| Compound | System | Functional | Result |
|---|---|---|---|
| monoclinic P21/c Hf$_{0.5}$Zr$_{0.5}$O$_2$ | on a (011) polar-phase template at 0% epitaxial strain, in its own energetically favored orientation, one Hf$_{16}$Zr$_{16}$O$_{64}$ quasirandom configuration | r²SCAN+rVV10 | effective coordination number of Hf 6.3; mean bond length of Hf 2.134 Å; effective coordination number of Zr 6.3; mean bond length of Zr 2.148 Å; effective coordination number of O 3.2; mean bond length of O 2.145 Å |
| monoclinic P21/c HfO$_2$ | epitaxial constraint: polar phase (001), biaxial strain 0%, orientation chosen by lowest energy for this phase | r²SCAN+rVV10 | effective coordination number of Hf 6.7; mean bond length of Hf 2.125 Å; effective coordination number of O 3.4; mean bond length of O 2.126 Å |